Computed values

## MgY₂Se₃, thin (001)-oriented layer, about 9 Å thick (on the ordered crystal's own axes), with Dy for the outermost Y
PBEsol+U results
calculated band gap Eg: 0.00 eV